First-principles data

Formula	System	Method	Remark	Result
the gas-phase reaction RuO3 → RuO + O2	-	CCSD(T)//PBE0-D3(BJ)	not checked against measurements; a large T1 diagnostic; spin-orbit coupling is treated only roughly; the program warned about an electronic state	enthalpy change for the reaction at 298 K 492.6 kJ/mol
gas-phase reaction SiMe3(nPr) → SiHMe3 + propene	-	ωB97M(2)//PBE0-D3(BJ)	not checked against measurements	ΔH(298 K) of reaction 118.3 kJ/mol
gas-phase reaction Al(CH3)2F → Al(CH2)F + CH4	-	r²SCAN+rVV10//PBE0-D3(BJ)	not checked against measurements	enthalpy change for the reaction at 298 K 297.7 kJ/mol
vapor-phase SiH₄ addition to MoO₂F₂ producing Mo(SiH₃O)(OH)F₂	-	PW6B95-D3(BJ)//ωB97X-D3(BJ)	not checked against measurements	molar reaction enthalpy Δ_rH at T = 298 K -36.5 kJ/mol
gas-phase reaction Al(dmap)(CH3)2 → Al(CH3N(CH3)CH2CH(CH2)O)(CH3) + CH4	dmap: 1-dimethylamino-2-propoxide	r²SCAN+rVV10//PBE0-D3(BJ)	not checked against measurements	enthalpy change for the reaction at 298 K 116.0 kJ/mol
gas-phase reaction Si(CH3)2(N(CH3)2)2 + B(OH)(OSiH3)2 → Si(CH3)2(N(CH3)2)(OB(OSiH3)2) + HN(CH3)2	second reactant: a molecular model of boron's hydroxyl; surface modeled: silica	PBE0-D3(BJ)//ωB97X-D3(BJ)	not checked against measurements	molar reaction enthalpy Δ_rH at T = 298 K -55.5 kJ/mol
gas-phase reaction Mo(MeCp)(CO)(NO) + SiH3OH → MoH(OSiH3)(MeCp)(CO)(NO)	second reactant: a molecular model of a lone silanol, in its smallest model; surface modeled: silica	ωB97M-V//ωB97X-D3(BJ)	not checked against measurements	molar reaction enthalpy Δ_rH at T = 298 K -111.5 kJ/mol; reaction free energy ΔG at 100 °C and 1 bar -44.1 kJ/mol; reaction free energy ΔG at 200 °C and 1 bar -25.2 kJ/mol; reaction free energy ΔG at 300 °C and 1 bar -6.5 kJ/mol; reaction free energy ΔG at 400 °C and 1 bar 12.2 kJ/mol
gas-phase reaction vtms → CH3CHCH2 + Si(CH3)2	vtms: vinyltrimethylsilane, SiC5H12	r²SCAN-D4//PBE0-D3(BJ)	not checked against measurements	enthalpy change for the reaction at 298 K 274.7 kJ/mol
gas-phase reaction HF + Si(CH3)(OSiH3)3 → CH4 + SiF(OSiH3)3	second reactant: a molecular model of a methyl; surface modeled: a low-k organosilicate	r²SCAN-D4//ωB97X-D3(BJ)	not checked against measurements	molar reaction enthalpy Δ_rH at T = 298 K -150.4 kJ/mol
the gas-phase reaction Ti(tBu)(NMe2)3 → TiH(NMe2)3 + Me2C=CH2	-	ωB97M(2)//PBE0-D3(BJ)	not checked against measurements	ΔH(298 K) of reaction 93.1 kJ/mol
gas-phase reaction Ga(nPr)3 → GaH(nPr)2 + propene	-	PBE0-D3(BJ)	not checked against measurements	ΔH(298 K) of reaction 114.1 kJ/mol; ΔS_rxn at 298 K and 1 bar 190 J/(mol K)
protolysis reaction PtCl₂(CO)₂(g) + HN(CH₃)₂(g) → Pt(N(CH₃)₂)Cl(CO)₂(g) + HCl(g)	-	r²SCAN-D4//ωB97X-D3(BJ)	the same calculation in ωB97M-V missed its lab check on transition metals' reaction enthalpies	molar reaction enthalpy Δ_rH at T = 298 K 79.2 kJ/mol